DFT results

## Y4Sn2N [I4/mmm]
GGA-PBEsol results
elastic modulus C33: 144.4 GPa
elastic modulus C44: 22.02 GPa
ν (Hill average): 0.291
longitudinal wave velocity of the polycrystalline aggregate: 4.689 km s⁻¹
transverse acoustic velocity v_T in polycrystalline form: 2.548 km s⁻¹
Debye temperature from elastic constants: 292.0 K

## ordered Ta₀.₂Nb₀.₈N [P-6m2]
HSE results
elastic modulus C33: 887.0 GPa
elastic modulus C44: 250.3 GPa
ν (Hill average): 0.210
longitudinal wave velocity of the polycrystalline aggregate: 8.494 km s⁻¹
transverse acoustic velocity v_T in polycrystalline form: 5.149 km s⁻¹
Debye temperature from elastic constants: 769.7 K

## Hf₃C₂N [I4/mmm]
GGA-PBEsol results
elastic modulus C33: 585.2 GPa
elastic modulus C44: 187.4 GPa
ν (Hill average): 0.195
longitudinal wave velocity of the polycrystalline aggregate: 6.385 km s⁻¹
transverse acoustic velocity v_T in polycrystalline form: 3.930 km s⁻¹
Debye temperature from elastic constants: 565.2 K

## Ti3TaIn2 [P-3m1]
HSE results
elastic modulus C33: 239.5 GPa
elastic modulus C44: 65.35 GPa
ν (Hill average): 0.310
longitudinal wave velocity of the polycrystalline aggregate: 4.960 km s⁻¹
transverse acoustic velocity v_T in polycrystalline form: 2.602 km s⁻¹
Debye temperature from elastic constants: 329.5 K

## Ga₅CuSc₃ [P-62m]
GGA-PBEsol results
elastic modulus C33: 166.2 GPa
elastic modulus C44: 87.70 GPa
ν (Hill average): 0.264
longitudinal wave velocity of the polycrystalline aggregate: 5.283 km s⁻¹
transverse acoustic velocity v_T in polycrystalline form: 2.993 km s⁻¹
Debye temperature from elastic constants: 388.1 K

## Hf2Ti3NbN6 [P-6m2]
GGA-PBEsol results
elastic modulus C33: 624.1 GPa
elastic modulus C44: 115.6 GPa
ν (Hill average): 0.263
longitudinal wave velocity of the polycrystalline aggregate: 7.449 km s⁻¹
transverse acoustic velocity v_T in polycrystalline form: 4.223 km s⁻¹
Debye temperature from elastic constants: 644.4 K

## Co5Al4Sn [P4/mmm]
GGA-PBEsol results
elastic modulus C33: 281.5 GPa
elastic modulus C44: 100.4 GPa
ν (Hill average): 0.277
longitudinal wave velocity of the polycrystalline aggregate: 6.609 km s⁻¹
transverse acoustic velocity v_T in polycrystalline form: 3.673 km s⁻¹
Debye temperature from elastic constants: 532.8 K

## ZrPtSe₃Te [P3m1]
rVV10 results
elastic modulus C33: 38.27 GPa
elastic modulus C44: 17.27 GPa
ν (Hill average): 0.247